When the band of the antisymmetric Al-N stretch of NH bonded to three Al (9 modes per cell) on OH/H-terminated AlN(101̄0) (one OH on each surface Al, one H on each surface N) (supercell cross-section 0.9 nm²) is calculated with rev-vdW-DF2 (remark: not checked against measurements), the IR intensity per cell with the field normal to the surface is 3.9 km/mol. We ran r2SCAN+rVV10 on monolayer AlGaSe₃ in the α-In₂Se₃ structure with atomic sequence Se–Al–Se–Ga–Se from bottom to top (polar form: fourfold metal down, structure: reversed, fourfold metal up, lattice of the polar form) (remark: not checked against measurements) and found that its ΔE relative to the polar phase is -330.70 meV per 5-atom cell and its electrostatic potential jump across the slab, top minus bottom vacuum is 1.749 V. When a surface Zn atom (bonded to 3 O, and to C of the adsorbate; 0.7 Å below the adsorbate-free surface's top heavy atom) beside intact adsorbed Pt(MeCp)Me3 on amorphous InGaZnO₄ surface with OH at an areal density of 6.9 nm⁻² (surface concentration Γ = 0.86 nm⁻²) is calculated with r2SCAN ΔSCF on r2SCAN+rVV10 geometries (remark: its lab check passed, but had no case like this; one small patch, and a learned potential made the glass; the surface is metastable, as it has a lower form; partly dissociated, with a bond stretched by over 18%; its calibration, in a metal, may not carry over; a bond of the surface opens), the Zn 2p3/2 BE (vs. E_vac of the adsorbate-free surface, one-point calibration to experiment) is 1026.38 eV. When Si replacing O (SiO) in corundum-type Ga₂O₃ is calculated with r2SCAN with HSE06 band edges (remark: an unsure finite-size correction; the host's gap may be too narrow; the carriers probably lie mostly on the host's atoms), the (6+/4+) defect level above the top of the valence band is 2.23 eV and the (6+/4+) defect level below the bottom of the conduction band is 2.41 eV. We ran HSE06 ΔSCF on r2SCAN+rVV10 geometries on an In atom (in C2H6In; bonded to 2 C, and to 2 O of the surface) of the adsorbed product of the step InMe3 → InMe2* + Me* on pristine (110) facet of rutile-type TiO₂ (surface concentration Γ = 0.87 nm⁻²) (remark: its lab check passed, but had no case like this; its calibration, in a metal, may not carry over; the product may have lower forms) and found that its In 3d5/2 BE (vs. E_vac of the adsorbate-free surface, one-point calibration to experiment) is 450.64 eV. We ran DD-PBE0 on HSE06 geometries on Mg on Hf's site next to Sc on Hf's site in monoclinic HfO2 (space group P21/c) (charge 0, spin 1/2, about C1 symmetry, nucleus: O with 3 Hf at 2.05 to 2.12 Å, 3.26 Å from the atom with the most spin) and found that its a_iso(¹⁷O) is -9.87 MHz, its ¹⁷O dipolar hyperfine coupling T (A∥ = a_iso + 2T) is -9.58 MHz, its ¹⁷O quadrupole coupling constant is -0.95 MHz and its Voronoi spin population of the atom is 0.054 electrons. We ran RPBE on r2SCAN geometries on vacancy-mediated Nb diffusion in RhSi (space group Pnma) (Rh-site species + V_Rh pair, cell setting with b < a < c) (remark: the same calculation in r2SCAN missed its lab check; may not be converged with the cell's size; an upper bound) and found that its Q at fixed vacancy concentration is 2.23 eV. When the recoil ejection of Al from the surface of bare amorphous Al2O3 (kick along the outward normal to the Al atom, which has 4 Al-O bonds to the surface and lies 1.23 Å below the highest atom, 1.11 nm² cell at 0 K) is calculated with r2SCAN (remark: a learned potential made the glass), the mean aluminum-oxygen bond length to the surface before the kick is 1.76 Å, the Bader partial charge on the recoil aluminum atom before it is kicked is 2.45 e and the mean Bader charge ⟨q_O⟩ of its bonding partners before the recoil is -1.65 e.